Crystal & Symmetry & Theory & Lowest optical phonon frequency at Γ (imaginary shown as negative) [cm-1] \\
\hline
iron nickel telluride (FeNi$_{2}$Te$_{4}$) & C2/m & PET-OMat-S (machine-learned potential) & 55.96 \\